Simulation summary

NbZnGaAl (110) in I-4m2 / r²SCAN / surface energy per unit area: 1.9 J/m2
BaMg2AlSb3 in C2/m, (13-1) surface / r2SCAN+rVV10 / surface energy per unit area: 0.5 J/m2
CaGa4O7 (111) in C2/c / r²SCAN / surface energy per unit area: 1.1 J/m2
TlScO3 in R-3, (01-12) surface / r²SCAN / surface energy per unit area: 1.1 J/m2
HfNTe (101) in P4/nmm / r²SCAN (remark: perhaps lowered by a distortion) / surface energy per unit area: 0.2 J/m2
chalcopyrite-type zinc germanium diphosphide (100) / r2SCAN+rVV10 / surface energy per unit area: 1.1 J/m2
SrLa2Co2ThO8 in P4/mmm, (101) surface / r²SCAN / surface energy per unit area: 1.0 J/m2
Ba12Ga3O4 in Im-3, (211) surface / r2SCAN+rVV10 (remark: perhaps lowered by a distortion) / surface energy per unit area: 0.6 J/m2
La23TcO25(O2)11F (100) in Pm / r²SCAN (remark: may be polar) / surface energy per unit area: 0.8 J/m2
Sr32PbGe7N32 (021) in C2 / r²SCAN (remark: may be polar) / surface energy per unit area: 0.7 J/m2
Ni2AlSi (10-11) in P6_3/mmc, no spin / r²SCAN / surface energy per unit area: 2.0 J/m2
BaMg2Si2 (001) in I4/mmm / r²SCAN / surface energy per unit area: 0.8 J/m2
KNaBi2Te4 in R-3m, (0001) surface / r2SCAN+rVV10 / surface energy per unit area: 0.4 J/m2
Sc4C2SbHF (0001) in R3m / r²SCAN / surface energy per unit area: 0.3 J/m2
PaV2Si2C in I4/mmm, (110) surface / r²SCAN / surface energy per unit area: 1.5 J/m2
Ag2MgSnO4 (001) in C2/c / r2SCAN+rVV10 / surface energy per unit area: 1.1 J/m2
ordered Ge0.4375Si0.5625 (100) in P1 / r²SCAN (remark: may be polar) / surface energy per unit area: 1.4 J/m2
V3Ni10Al in C2/m, (11-2) surface / r²SCAN / surface energy per unit area: 2.3 J/m2
TaFeCo (101) in Imma / r²SCAN / surface energy per unit area: 2.9 J/m2
Co3Ni (221) in Pm-3m / r²SCAN / surface energy per unit area: 2.6 J/m2
CuZnSi3N5 in P21, (10-1) surface / r²SCAN (remark: may be polar) / surface energy per unit area: 2.1 J/m2
BaTi6O13 (barium hexatitanate) in P-1, (111) face / r²SCAN / surface energy per unit area: 0.9 J/m2
LiPd2Al (111) in Fm-3m / r²SCAN / surface energy per unit area: 1.3 J/m2
FeB (iron monoboride) in I4_1/amd, (112) face / r²SCAN / surface energy per unit area: 2.1 J/m2
AcNi2Sb2 (112) in P4/nmm, no spin / r²SCAN / surface energy per unit area: 0.8 J/m2
LiBiTeSe (11-20) in R3m / r2SCAN+rVV10 / surface energy per unit area: 0.6 J/m2
HfTi2 in P6/mmm, (11-20) surface / r²SCAN / surface energy per unit area: 2.1 J/m2
CsPb30Se30Br (13-41) in R-3 / r²SCAN / surface energy per unit area: 0.2 J/m2
ScSbSe3 (01-18) in R3m / r2SCAN+rVV10 / surface energy per unit area: 0.5 J/m2
Ca4V2O9 (10-1) in P-1 / r2SCAN+U / surface energy per unit area: 0.5 J/m2
Sr2CaF6 in P-3m1, (01-12) surface / r2SCAN+rVV10 / surface energy per unit area: 0.6 J/m2
Bi3Mn2SbSeS7 (103) in P2_1/m / r2SCAN+rVV10 / surface energy per unit area: 0.5 J/m2